DFT results

formula, space group, case, functional, remark, highest phonon wavenumber at q = 0 (without LO–TO splitting) [cm⁻¹]
Mg3WN4, C2/m, -, MACE-MPA-0 (machine-learned potential), without LO-TO splitting, 820
Sc4InC2Pb, P-6m2, -, PBEsol, without LO-TO splitting, 542
C7H12Cl6N6O6, C2, at 3 GPa, rVV10, without LO-TO splitting, 3583
Ba3TiO5, P-43m, -, MACE-MPA-0 (machine-learned potential), without LO-TO splitting, 709
Ta2Zn3Al3, Pmmm, -, PET-OMat-S (machine-learned potential), without LO-TO splitting, 334
TlLuTe2, P63/mmc, -, BEEF-vdW, without LO-TO splitting, 150
ScRhSnAl4, P4/mmm, -, PET-OMat-S (machine-learned potential), without LO-TO splitting, 367
MgCu2SiS4, I-42m, -, PET-OMat-S (machine-learned potential), without LO-TO splitting, 486